Simulation summary

crystal & symmetry & system & method & remark & result \\
\hline
Ba$_2$CuMoSe$_6$ & I4/m, no. 87 & - & AM05 & doubtful: it includes the strain energy of another functional's geometry & ΔE$_f$ -0.9 eV per atom \\
La$_2$RuCuSb$_4$ & P-4m2, no. 115 & (100) plane strained biaxially by +1% & DFT-PBEsol & - & magnetic moment per atom 0.0 μ_B/atom \\
HfZrTi$_4$N$_6$ & C2/m, no. 12 & +2.4% uniaxial strain parallel to [001] & DFT-PBEsol & - & computed bandgap 0.0 eV \\
YScAlN$_3$ & Amm2, no. 38 & - & hybrid DFT (HSE06) & - & computed bandgap 1.5 eV \\
ScB$_7$N$_8$ & P-6m2, no. 187 & - & PET-OMat-S (machine-learned potential) & doubtful: it includes the strain energy of another functional's geometry & ΔE$_f$ -0.3 eV per atom \\
ordered Zr$_{0.25}$Ti$_{0.75}$Si & Pmc2$_1$, no. 26 & Pmc21 ordered phase, 40% dissimilar pairs & DFT-PBE & doubtful: it includes the strain energy of another functional's geometry & ΔE$_f$ -0.8 eV per atom \\
ordered AlSe$_{0.875}$S$_{0.125}$ & Pm, no. 6 & - & PET-OMAD-S+D3(BJ) (machine-learned potential) & - & bulk modulus K 37 GPa \\
NbSi4C3Ge2 & P3m1 & - & GFN1-xTB (tight binding) & - & lowest Γ-point phonon frequency excluding acoustic modes (imaginary reported as negative) -34.69 1/cm \\